Calculated properties

1. SrCrSbO4 in Pnma: PBE+U E_form -2.3 eV/atom
2. C5 Nb4 Ta1 in No. 38: r2SCAN meta-GGA E_form -0.3 eV/atom
3. Pt3 Sn2 Zn3 in No. 187: DFT (PBE) (remark: doubtful: it includes the strain energy of another functional's geometry) E_form -0.2 eV/atom
4. Ca3 Fe2 Mn1 O8 in No. 4: PBE+U E_form -2.5 eV/atom
5. SrInSn in Pnma: r2SCAN+D3(BJ) (remark: doubtful: it includes the strain energy of another functional's geometry) E_form -0.6 eV/atom
6. Li2 Nb1 O6 Ta1 in No. 225: MACE-MPA-0 (machine-learned potential) E_form -2.6 eV/atom
7. Ge1 H3 Zr1 in No. 63: DFT (PBEsol) (remark: doubtful: it includes the strain energy of another functional's geometry) E_form -0.3 eV/atom
8. Bi1 Cu3 P1 in No. 25: r2SCAN+D3(BJ) (remark: doubtful: it includes the strain energy of another functional's geometry) E_form 0.2 eV/atom